Calculations on W4Si3 in No. 129 with r²SCAN yield a heat of formation of -0.20 eV atom⁻¹.
Calculations on GeTaN3 in Cc with r²SCAN yield a heat of formation of -0.51 eV atom⁻¹.
With r²SCAN, we obtain for Ag2HfGeO5 in Pna21 a heat of formation of -1.89 eV atom⁻¹.
Calculations on α-MnS with r2SCAN+rVV10 yield a heat of formation of -1.09 eV atom⁻¹. Measurements on it find a formation enthalpy of -213.8 kJ/mol (alabandite, 298.15 K).